Simulation summary

DFT-HSE06 predicts that Fe on C's site in Si2CN4 (space group Aea2) (remark: this method missed its lab check) has a highest stable charge q of 1 e.
DD-RSH-CAM gives substitutional K on the Al site in zinc-blende aluminium antimonide (remark: a further charge may be stable) a highest stable charge q of 0.00 e and a minimum stable charge q_min of -2 e.
r2SCAN with HSE06 band edges predicts that substitutional Co on the Al site in InAl3P4 (space group P-43m, #215) (ordered alloy) (remark: this method missed its lab check) has a highest stable charge q of 1 e and a minimum stable charge q_min of -1 e.
DFT-HSE06 gives substitutional Ca on the Ga site in IGZO (space group R3m, #160) (remark: a lower state may be missing; the carriers may be the host's own; a charge may not be stable; a further charge may be stable; not checked against measurements) a highest stable charge q of 1 e.